## Fe5Pd6Cu (Immm)
r²SCAN with spin–orbit coupling results
net spin magnetization: 1.29 T

## Ca4SbAsI2 (P2/m)
r²SCAN+rVV10 results
average Bader charge of Ca: 1.44 e
average Bader charge of Sb: -1.98 e
average Bader charge of As: -2.05 e
average Bader charge of I: -0.87 e

## Ni3Ge (I4/mmm)
r2SCAN results
E_f: -0.20 eV per atom
experiment: Ni3Ge (Pm-3m): formation enthalpy = -117 kJ/mol

## barium gallate (Cc)
r2SCAN results
second-order elastic constant C44: 37.0 GPa
second-order elastic constant C55: 40.8 GPa
second-order elastic constant C66: 23.4 GPa
second-order elastic constant C15: -12.1 GPa
second-order elastic constant C25: -5.6 GPa
second-order elastic constant C35: -8.9 GPa